Simulation summary

According to transition-state theory on r2SCAN+rVV10, the reaction O-H* + MoO2Cl2 → O-MoO2Cl* + HCl at a full inhibitor layer of HCOOH (bound by HCOOH + OH* → CHO2* + H2O; 4.5 per nm²), less one molecule per cell, on amorphous Al₂O₃ with 7.2×10¹⁴ OH/cm² (A = 1.11 nm², P = 10 Pa) (remark: not checked against measurements; an unconfirmed saddle; one patch of a glass that a learned potential made; the slab has a lower form; with estimated vibrations) has a log10(r_net / s⁻¹) per site at 250 °C, competing reactions neglected of -3.1, a log10(r_net / s⁻¹) per site at 400 °C, competing reactions neglected of -2.4 and a log10(r_net / s⁻¹) per site at 550 °C, competing reactions neglected of -2.0.
According to ωB97M-V//ωB97X-D3(BJ), gaseous WO(OH)2 (name: dihydroxooxotungsten) has an energy change on structural relaxation of the cation after vertical ionization of -0.16 eV and a ΔE_relax (anion, neutral geometry → anion geometry) of -0.68 eV.
According to HISS + transition-state theory with a kT/h prefactor, an O vacancy near the interface of amorphous SiO2 on amorphous InGaZnO4 (model 2) (5.4 Å into the amorphous SiO2 from interface 1, total charge +1, reaction: Si-H-Si → Si-Si + H on a nearby anion) (remark: one path at one site in one model; not checked against measurements) has a log10 of the zero-point-energy-corrected forward reaction frequency in Hz (s⁻¹) at 125 °C of -15.9 and a log10 of the zero-point-energy-corrected forward reaction frequency in Hz (s⁻¹) at 400 °C of -3.9.
According to optB88-vdW//r2SCAN+rVV10, the reaction N-H* + MoOF4 → N-MoF4(OH)* on AlN(0001) surface terminated by NH₂ on three quarters of the top Al and by NH₃ on the remaining quarter (A = 1.00 nm² per cell) (remark: not checked against measurements; other bonds change too; the polar slab has an unscreened field) has a reaction energy before product desorption, relative to the separated reactants, with the surface annealed of -1.12 eV.
At the r2SCAN with semicore states level, an O atom (bonded to 2 In, 1 Ga and 1 Zn at 1.95 to 2.37 Å) in low-density a-InGaZnO₄ model with ρ = 5.53 g·cm⁻³ (melt-quench model no. 7, without defects) (remark: such values missed their lab check; a learned potential made the glass) shows an electric quadrupole coupling constant C_Q of the O-17 nucleus of 2.88 MHz.
According to RPBE ΔSCF on r2SCAN+rVV10 geometries, a Cl atom (in Cl3Mo; bonded to Mo, and to Co of the surface; one of 2 alike) of the adsorbed product of the step MoCl4* → MoCl3* + Cl* (earlier: MoCl5 dissociates at its bond to Cl) on Co(0001) (clean surface) (adsorbate coverage of 1.19 per nm²) (remark: not checked against measurements; the product may have lower forms) has a BE(Cl 2p3/2) + Φ(adsorbate-free surface) − BE(Cl 2p3/2, Cl bonded to H in HCl gas) of -4.06 eV.
According to rev-vdW-DF2, a layer of CH₃O adsorbed on the silicon-terminated (210) face of TiSi (indexed with b < c < a) (in-plane cell area 0.97 nm²) (remark: not checked against measurements; the surface itself rearranges; at best metastable in rev-vdW-DF2; may be far too high, as forms that rebuild the surface were set aside) has a mean formation energy per adsorbate at 14.4 per nm², referenced to CH₄(g), H₂O(g) and H₂(g) of 1.19 eV.
According to r2SCAN+rVV10//rev-vdW-DF2, the reaction 9 CoSi2(s) + Co(tmeda)Cl2(g) → 1/2 Si3N4(s) + 10 CoSi(s) + 6 SiC(s) + 1/2 SiCl4(g) + 8 H2(g) (tmeda: tetramethylethylenediamine) (remark: this method missed its lab check, putting depositions too far uphill) has an electronic energy of reaction of -4.93 eV, a reaction free energy at 200 °C with each gas at 1 bar of -10.39 eV, a reaction free energy at 300 °C with each gas at 1 bar of -11.16 eV and a reaction free energy at 400 °C with each gas at 1 bar of -11.93 eV.
At the a mean-field microkinetic model on r2SCAN+rVV10//rev-vdW-DF2 (worse than guessing on published processes) level, thermal atomic layer deposition of TaSi₂ from TaBr₅ followed by Si₂H₆ on the Si-terminated TaSi₂(10-12) surface (doses: 10 Pa for 2 s then 100 Pa for 10 s, with 5 s purges) (remark: this model missed its lab check; some by-products' volatility is assumed; saturation is unsure, as dense layers rebuild the surface; the window has gaps; a dose's limit may be the assumed depth at some temperatures) shows a minimum ALD-window substrate temperature (50–400 °C scanned) of 250 °C and an ALD process window, max. temperature (50–400 °C scanned) of 400 °C.
At the rev-vdW-DF2 level, the band of the Ge-H stretch of GeH bonded to three Si (one mode per cell) at the reacting site after the step AsH3(g) → AsH2* + H* (at neighbouring atoms of two dimers in one row (bare Ge and bare Ge)) on clean Si(001)-(2×1) surface (in-plane cell area of 2.4 nm²) (remark: the product may have lower forms) shows an average length of the stretching bonds of 1.549 Å.
At the r2SCAN+rVV10 level, a substitutional Si impurity at the Te site (Si_{Te}) in hexagonal MoTe₂ shows a number of unpaired electrons in the 0 charge state of 0.0.
According to HSE06, Ge on N's site in beta-Si3N4 (P63/m) (in its lowest form at each charge) (remark: its two charges lie on unlike sites or axes; not checked against measurements) has a charge-state transition level (+1/-1) referenced to the VBM of 3.10 eV, a pressure coefficient of the (+1/-1) transition level relative to the valence band maximum of -13 meV/GPa and a shift per unit pressure of the (+1/-1) trap depth measured from the conduction band edge, E_C − E_T of 26 meV/GPa.
At the r2SCAN+rVV10//rev-vdW-DF2 level, the adsorbate cyclo[C(CH₂CH₃)CH₂CH₂CH₂CH] on a NiSi(111) slab with Ni and Si both in the terminating layer (remark: the same calculation in rev-vdW-DF2 missed its lab check) shows a chemisorption or physisorption energy (negative if bound) of -1.84 eV and a formation energy relative to CH₄(g) and H₂(g) of 4.81 eV.
According to r2SCAN+rVV10, a surface O atom (bonded to 5 Mg, and to O of the adsorbate; 0.1 Å below the adsorbate-free surface's top heavy atom) beside adsorbed atomic O on clean MgO(100) (adsorbate coverage of 0.71 per nm²) has a shortest O–Mg bond length of 2.05 Å, a longest O–Mg bond length of 2.32 Å and a bond length from surface O to adsorbate O of 1.51 Å.
According to r2SCAN, an In atom (with a share of the trapped electrons; neighbours O at 2.14, 2.17, 2.19 and 2.36 Å; nearest metal Zn at 2.94 Å; 1.86 Å from the defect) at an O vacancy (charge 0; the missing O was bonded to 1 In and 3 Zn; nearest metals Zn at 1.6 Å, Zn at 1.8 Å, In at 1.9 Å, Zn at 3.1 Å and Zn at 3.2 Å) in a-In-Zn-O (cation ratio In:Zn = 1:3) (remark: such values missed their lab check, which had only other elements; a learned potential made the glass; it may ionize in a larger cell) has an indium-115 quadrupolar coupling C_Q of -196 MHz and an EFG tensor asymmetry of 0.23.
At the rev-vdW-DF2//r2SCAN+rVV10 level, the reaction NH3(g) → NH2* + H* (dissociative adsorption) at the two atoms of one dimer (bare Ge and bare Ge) on clean Ge(001)-(2×1) (A = 2.56 nm² per surface cell) (remark: r2SCAN+rVV10 missed its lab check on barriers) shows an activation barrier from the adsorbed state of 1.34 eV, a ΔE_TS with reactants at infinite separation as reference of 0.36 eV and a reverse activation barrier E_a(rev) of 1.00 eV.
According to optB88-vdW//rev-vdW-DF2, W(CH₃)₆/t-WSi₂(112) (Si-terminated) (remark: the same calculation in rev-vdW-DF2 missed its lab check on binding energies) has a ΔG of adsorption at 200 °C and a pressure of 10 Pa, harmonic adsorbate model of 0.53 eV, a ΔG of adsorption at 300 °C and a pressure of 10 Pa, harmonic adsorbate model of 0.78 eV and a ΔG of adsorption at 400 °C and a pressure of 10 Pa, harmonic adsorbate model of 1.03 eV.
At the ωB97M-V//PBE0-D3(BJ) level, the gas-phase reaction Ga(dmamp)3 → Ga(dmamp)2 + dmamp (dmamp: 1-dimethylamino-2-methyl-2-propoxo) (remark: not checked against measurements) shows a bond dissociation enthalpy at 298 K of 402.7 kJ/mol, a Gibbs free energy of reaction at 298 K and 1 bar of 330 kJ/mol, a Gibbs free energy of reaction at 500 K and 1 bar of 280 kJ/mol and a Gibbs free energy of reaction at 700 K and 1 bar of 229 kJ/mol.
At the CCSD(T)//ωB97X-D3(BJ) level, gaseous C2H5F (name: fluoroethane) shows a vertical ionization energy of 12.65 eV and an adiabatic ionization potential of 11.48 eV.
At the TASK level, O vacancy in the vicinity of the a-SiO₂/a-Al₂O₃ interface (at a depth of 4.4 Å in amorphous Al₂O₃ from interface 1, 3-fold coordinated by Al) (remark: one site in one model; includes a wider rearrangement of the stack; the same calculation in HSE06 missed its lab check) shows a disproportionation energy U_eff for 2 D^q → D^(q+1) + D^(q−1), q = 0 of 2.22 eV.
According to ωB97X-D3(BJ), gaseous BH2(NHtBu) (name: (tert-butylamino)borane) has a ZPE of 4.413 eV.
At the r2SCAN+rVV10 on rev-vdW-DF2 geometries level, Zn/1H-NbS₂ monolayer with one upper-face S monovacancy (one Zn atom, no substrate) (remark: this method missed its lab check; noisy, as this method makes the sheet falsely magnetic) shows a depth of the deepest binding site below the free-atom energy (positive if bound) of 1.39 eV, an energy at the top of the pass-through barrier, relative to the atom far from the sheet of 1.30 eV, an energy at the most stable site relative to an adatom on the pristine sheet of -0.16 eV and an energy difference between the penetration transition state and an adatom on the pristine sheet, positive if the transition state is higher of 2.54 eV.
According to r2SCAN on r2SCAN+rVV10 geometries, a surface Ti atom (bonded to H and 8 Si, and to C and Al of the adsorbate; 0.1 Å above the adsorbate-free surface's top heavy atom) beside intact adsorbed AlMe3 on clean (001)-oriented C54 TiSi₂ surface (adsorbate coverage of 0.64 per nm²) (remark: the thin slab distorts; the surface is metastable, as it has a lower form; a bond of the surface opens) has a ground-state partial charge on Ti from Bader analysis of 1.30 e and a Bader charge of Ti with the core hole (hole charge included) of 0.91 e.
At the LDA level, ZrO₂ in the polar orthorhombic Pca2_1 structure with La replacing 6.25% and Ge replacing 3.12% of the cations, charge-balanced by vacancies on 1.56% of the O sites (zero stress, single Zr₂₉La₂GeO₆₃ SQS, single domain, axis 1 ∥ long axis, axis 3 ∥ P (fluorite reference)) (remark: not checked against measurements) shows a stiffness coefficient C11 of 345 GPa, a stiffness coefficient C22 of 381 GPa, a stiffness coefficient C33 of 381 GPa, a stiffness coefficient C23 of 139 GPa, a stiffness coefficient C13 of 128 GPa and a stiffness coefficient C12 of 146 GPa.
At the transition-state theory on r2SCAN+rVV10 (no better than guessing on published processes) level, the initial uptake of tetrakis(ethylmethylamido)hafnium with no inhibitor on pair of bare Cu(111) and, as its reference, amorphous SiO₂ with 4.1 OH/nm² (precursor pressure at the surface 10 Pa) (remark: this method missed its lab check on sticking probabilities; first steps on ideal surfaces, not a film's selectivity; one patch of a glass that a learned potential made; the slab has a lower form; this approach missed its lab check on selectivity; uptake on Cu(111) may be too high; uptake on SiO2 may be too high) shows an orders of magnitude by which uptake on Cu(111) is faster than on SiO₂ at 150 °C of 0.0, an orders of magnitude by which uptake on Cu(111) is faster than on SiO₂ at 250 °C of 0.0 and an orders of magnitude by which uptake on Cu(111) is faster than on SiO₂ at 350 °C of 0.0.
According to ωB97M-V//r2SCAN+rVV10, the etch step *ZrF + HF(g) → *ZrF-F + H (on 1 O) (HF splitting its H-F bond; once the site has reacted with 1 HF) on clean (-111)-oriented slab of monoclinic ZrO₂ (surface area of 1.33 nm² per cell) (remark: not checked against measurements) has an energy of adsorption before the reaction step (negative if bound) of -1.18 eV and a reaction energy relative to the separated reactants of -1.51 eV.
At the r2SCAN + Landauer transport level, Cu at the Σ5 (310)[001] symmetric tilt grain boundary in bcc Mo (substituting for Mo, 1.27 solute atoms per nm²) (remark: this method missed its lab check on pure metals' clean boundaries; may not be converged) shows a solute contribution to the specific grain boundary resistance of 0.134 fΩ m², a specific resistance of 0.802 fΩ m², a R̄ of 49.6 % and an area-normalised Landauer conductance, G/A of 0.6182 ×10¹⁵ S/m².
At the r2SCAN+rVV10 level, the reaction Li* + F* + PMe3(g) → Li vacancy + LiF(PMe3)(g) at a top Li atom (originally bonded to 5 F) on (100)-oriented LiF surface (surface area of 1.18 nm² per cell) (remark: not checked against measurements) shows an energy of the overall reaction per atom removed of 3.50 eV.
At the PBEsol level, an anatase TiO₂ supercell of 12 formula units with 2 Zn and 4 Ta substituting for Ti (most stable of the configurations tested, unstressed P-1 structure, axes as in ideal anatase with a ≤ b) (remark: not checked against measurements) shows a lattice parameter along the a axis of 3.804 Å, a b-axis lattice constant of 3.804 Å, a lattice constant c of 9.968 Å, a formula unit volume V_fu of 36.06 Å3 and a maximum deviation of the cell angles from 90° of 0.1 degrees.
At the ωB97M-V//ωB97X-D3(BJ) level, the gas-phase dissociation BBr3(NCMe)⁺ → BBr3 + MeCN⁺ (NCMe: acetonitrile) (remark: not checked against measurements) shows an energy change on dissociation at 0 K of 3.52 eV.
According to B2GP-PLYP-D3(BJ)//ωB97X-D3(BJ), the gas-phase ion-pair formation e⁻ + GeMe2Cl → GeMe2⁺ + Cl⁻ + e⁻ (remark: not checked against measurements) has a 0 K thermochemical limit for the reaction of 7.45 eV.
At the r2SCAN+rVV10 level, the reaction Ga(NMe2)2* + F* + Ga(NMe2)3(g) → Ga(NMe2)3* + GaF(NMe2)2(g) at a top Ga atom (originally bonded to 3 F and 2 O) on surface-fluorinated β-Ga₂O₃(010), 11.6 F nm⁻² (surface area of 1.37 nm² per cell) (remark: not checked against measurements; a state may be metastable; the surface is metastable, as it has a lower form) shows a ΔE_rxn for the ligand-uptake step of 0.24 eV.